Calculated properties

tetragonal Fe<sub>2</sub>HfF<sub>8</sub> (space group I-42m) was studied in r²SCAN, where its CBM effective mass equals 2.99 m_0.
monoclinic Cd<sub>5</sub>HgS<sub>3</sub>Te<sub>3</sub> (space group Cm) was studied in r²SCAN, where its CBM effective mass equals 0.09 m_0.
Within r²SCAN, MgCd3Zn2Te6 (space group Cm) is found to have a CBM effective mass of 0.12 m_0.
cubic Cs<sub>2</sub>CdNiF<sub>6</sub> (space group Fm-3m) was studied in GGA-PBEsol (remark: not the ground state), where its CBM effective mass equals 1.34 m_0.
Within r²SCAN, cubic MgZrIrAl (space group F-43m) is found to have a CBM effective mass of 1.25 m_0.
AlGaTe2 (space group Cm) was studied in LDA (remark: doubtful), where its CBM effective mass equals 0.24 m_0.
monoclinic K<sub>2</sub>CaBr<sub>4</sub> (space group C2/m) was studied in r²SCAN (remark: doubtful), where its CBM effective mass equals 0.39 m_0.
A 2D slab of triclinic HgVO<sub>3</sub> (space group P-1) (2 ML) was studied in r2SCAN+D3(BJ) (remark: doubtful), where its CBM effective mass equals 4.83 m_0.
Within r2SCAN+D3(BJ), orthorhombic NbVO<sub>5</sub> (space group Pmn2<sub>1</sub>) is found to have a CBM effective mass of 1.59 m_0.
Within r2SCAN+rVV10, a 2D slab of trigonal Ca<sub>2</sub>CdI<sub>6</sub> (space group P-31m) (thickness 1 layer) is found to have a CBM effective mass of 0.79 m_0.
Within HSE06, orthorhombic KInSe (space group Cmcm) is found to have a CBM effective mass of 0.11 m_0.
Within r2SCAN+D3(BJ), trigonal BaIrSbO<sub>6</sub> (space group P312) (remark: doubtful) is found to have a CBM effective mass of 3.36 m_0.
A 2D slab of monoclinic CuSO<sub>4</sub> (space group P2<sub>1</sub>/m) (3 ML) was studied in r2SCAN+D3(BJ) (remark: not the ground state; doubtful), where its CBM effective mass equals 3.69 m_0.
Within GGA-PBEsol, monoclinic Na<sub>4</sub>AlGa<sub>3</sub>P<sub>4</sub>H<sub>4</sub> (space group Cm) (remark: doubtful) is found to have a CBM effective mass of 0.32 m_0.
trigonal TiP<sub>2</sub>O<sub>6</sub>F<sub>2</sub> (space group P-3m1) was studied in HSE06+D3, where its CBM effective mass equals 1.38 m_0.
Within r2SCAN-L, a sheet of CaSn2Br6 (space group C2/m) (1 layer) is found to have a CBM effective mass of 0.50 m_0.
Within TM, cubic OsGe (space group P2<sub>1</sub>3) is found to have a CBM effective mass of 3.55 m_0.
Within r2SCAN+rVV10, monoclinic YSc<sub>2</sub>InN<sub>4</sub> (space group P2/m) is found to have a CBM effective mass of 0.33 m_0.
rhombohedral Be<sub>3</sub>HgTeS<sub>3</sub> (space group R3m) was studied in GGA-PBEsol, where its CBM effective mass equals 0.20 m_0.
tetragonal Y<sub>2</sub>NbVSe<sub>8</sub> (space group I-4) was studied in vdW-DF, where its CBM effective mass equals 1.31 m_0.
trigonal YGaN<sub>2</sub> (space group P3m1) was studied in rVV10, where its CBM effective mass equals 0.13 m_0.
Ta2WMoO11 (space group R3m) was studied in TPSS, where its CBM effective mass equals 0.70 m_0.
Within HLE17, rhombohedral CoRh<sub>3</sub>As<sub>4</sub>S<sub>4</sub> (space group R3) is found to have a CBM effective mass of 0.52 m_0.
A 2D slab of orthorhombic SnTeS<sub>4</sub> (space group Pmn2<sub>1</sub>) (4 ML) was studied in HSE06+D3(BJ) (remark: doubtful), where its CBM effective mass equals 0.42 m_0.